{"formula": "underdense amorphous InGaZnO₄ of density 4.75 g/cm³", "case": "O atom (bonded to 2 In and 1 Zn; 3.52 Å from the defect) at an O vacancy holding one H (charge -1; as H on metal; the missing O was bonded to 1 In, 1 Ga and 1 Zn; nearest metals In at 1.7 Å, Zn at 1.8 Å, Ga at 2.3 Å, In at 3.7 Å and In at 4.2 Å)", "xc": "r2SCAN", "remark": "not checked against measurements; a learned potential made the glass; metals trap two of the electrons, and in HSE06 such forms are almost never as stable as charge +1; without the cell's charged background, about 0.2 eV higher per unit of positive charge; with the core hole its sign may differ", "O 1s binding energy shift without final-state effects, relative to the O average in the defect-free film [eV]": -0.52, "initial-state O 1s core-level binding energy shift relative to the same atom in the defect-free structure [eV]": 0.14}